Simulation summary

Compound, Space group, Case, Method, Remark, Result
tetragonal FeCoGa, I4mm, "(100) surface plane, d_slab = 4.3 Å", DFT-HSE06, -, calculated band gap 0.0 eV
rhombohedral Mg4Pt2PdAg, R-3m, -, EAM (force field), without LO-TO splitting, highest zone-center phonon frequency 297 cm-1